Simulation summary

Formula  System  Functional  Remark  Si-Cl bond length in the transition state (breaking bond) [angstrom]  Magnitude of the imaginary frequency at the transition state in the rigid-slab approximation [cm-1]  net Bader charge of the adsorbate at the transition state [e]  ZPE correction to the forward barrier [eV]
the reaction SiClF3* → SiF3* + Cl* on Ru/Si-terminated CsCl-type RuSi(110)  -  rev-vdW-DF2  -  2.23  113  -0.31  -0.03
*SiCl4 → *SiCl3 + *Cl on Mo3Si(110) (Si-terminated)  -  rev-vdW-DF2  DFT didn't follow the whole path  2.14  99  -0.25  -0.02
the reaction SiClOH* → SiOH* + Cl* on Mo/Si-terminated tetragonal MoSi2(110)  -  rev-vdW-DF2  -  2.57  80  -0.59  -0.02
SiHCl* decomposition to SiH* + Cl* on the Si termination of C49-TiSi2(021) in the a < c < b cell setting  -  rev-vdW-DF2  -  2.50  103  -0.46  -0.03
loss of one Cl atom from adsorbed SiCl(CH3)3 to the W(110) surface, leaving Si(CH3)3* and Cl*  -  rev-vdW-DF2  -  2.46  151  -0.21  -0.02
*SiHCl3 → *SiHCl2 + *Cl on CoSi2(111) (Si-terminated)  -  rev-vdW-DF2  -  2.24  156  -0.20  -0.02
surface dissociation step SiCl2F* + * → SiClF* + Cl* on Ni/Si-terminated NiSi(111)  -  rev-vdW-DF2  -  3.07  43  -0.48  -0.02
cyclo[C(CH2CH3)(SiCl)CHCHCHCH]* → cyclo[C(CH2CH3)(Si)CHCHCHCH]* + Cl* on Ni-terminated δ-Ni2Si(100) (axes b < a < c)  -  rev-vdW-DF2  -  2.65  108  -0.11  -0.03
*SiHCl2 → *SiHCl + *Cl on NbSi2(10-12) (Si-terminated)  -  rev-vdW-DF2  -  2.40  28  -0.75  -0.02
the reaction SiCl3N(C(CH3)(NCH3))(CH3)* → SiCl2N(C(CH3)(NCH3))(CH3)* + Cl* on Si-terminated NiSi2(111)  -  rev-vdW-DF2  the saddle is mainly another motion than the bond's breaking  2.07  77  -0.40  -0.03
elementary step SiClCH3* → SiCH3* + Cl* on the Si-terminated (011) surface of PtSi (axes b < a < c)  -  rev-vdW-DF2  -  2.69  142  0.05  -0.02
decomposition SiClCH3* → SiCH3* + Cl* over MnP-structured RhSi (011), Si termination, axes b < a < c  -  rev-vdW-DF2  -  3.25  82  0.17  -0.02
loss of one Cl atom from adsorbed SiCl2(CH3)2 to the Cu(111) surface, leaving SiCl(CH3)2* and Cl*  -  rev-vdW-DF2  -  2.22  142  -0.17  -0.02
the reaction SiCl2* → SiCl* + Cl* on Rh(111) precovered with 7.9 CO per nm²  1.01 nm² cell  rev-vdW-DF2  -  2.71  102  0.57  -0.02
the reaction SiClN(CH3)2* → SiN(CH3)2* + Cl* on Si-terminated ZrSi2(021) (axes c < a < b)  -  rev-vdW-DF2  the barrier may be too low, as DFT didn't follow the whole path  2.77  43  -0.50  -0.04
dissociation of SiCl2I* into SiClI* and Cl* on the Si-terminated TiSi(210) surface (lattice parameters b < c < a)  -  rev-vdW-DF2  -  2.98  70  -0.84  -0.01
loss of one Cl atom from adsorbed SiCl2 to the Ni(111) surface, leaving SiCl* and Cl*  -  rev-vdW-DF2  -  2.54  90  0.10  -0.01
conversion of the ring species cyclo[CH(SiCl2)CHCHCHCH]* to cyclo[CH(SiCl)CHCHCHCH]* with release of Cl* onto Co/Si-terminated CoSi(100)  -  rev-vdW-DF2  -  2.69  78  -0.90  0.01
*SiCl2OCH3 → *SiClOCH3 + *Cl on TaSi2(10-12) (Si-terminated)  -  rev-vdW-DF2  the surface itself rearranges  2.58  68  -0.86  0.00
the reaction SiHCl* → SiH* + Cl* on Ir(111)  -  rev-vdW-DF2  -  2.60  115  0.76  -0.02
the reaction SiH3Cl* → SiH3* + Cl* on Si-terminated tetragonal WSi2(112)  -  rev-vdW-DF2  -  2.26  146  -0.15  -0.02